DFT results

YSn3 in Pm-3m, (111) surface, 5.3 Å film / DFT-LDA / WF 4.13 eV
ClY in R-3m, 2D sheet, 2-layer stack / PBE+D3(BJ) / WF 4.76 eV
S2SnZn, substitutional In on the Sn site in a sheet, In doping level: 25% / GGA-PBE (remark: doubtful) / WF 5.54 eV
(001) N5Nb4 surface in I4/m, film thickness 6.4 Å / GGA-PBE / WF 3.11 eV
Ru2GeSi, (100) film, about 10 Å thick / r2SCAN meta-GGA / WF 4.62 eV
TiPdGe in P-62m, (10-10) surface, 3.8 Å film / GGA-PBE / WF 4.54 eV
S2V in R-3m, 2D sheet, 1L nanosheet / PBE+D3(BJ) / WF 5.43 eV
(100) NiSi2Ti surface in Pmn2_1, film thickness 3.8 Å / GGA-PBE / WF 4.49 eV
(110) CoTi surface in Pm-3m, film thickness 16.6 Å / GGA-PBEsol / WF 4.17 eV
(11-20) CCr3N3Ta surface in P3m1, film thickness 5.5 Å / GGA-PBEsol (remark: doubtful) / WF 4.19 eV
(001) CaGe surface in Cmcm, film thickness 15.7 Å / r2SCAN meta-GGA / WF 3.25 eV
(100) B2CoV surface in I-4m2, film thickness 4.4 Å / GGA-PBEsol / WF 4.65 eV
LiC12 in P6/mmm, sheet, 2 layers / PBE+D4 / WF 3.36 eV
NaPtInPb in F-43m, (110) surface, 9.7 Å film / DFT-LDA / WF 3.28 eV
NiSi in Pmmn, (100) surface, 13.3 Å film / optB88-vdW / WF 4.85 eV [lab value: NiSi (Pnma): work function 4.82 eV]
(0001) Ga2Li3 surface in R-3m, film thickness 13.8 Å / DFT-LDA / WF 4.31 eV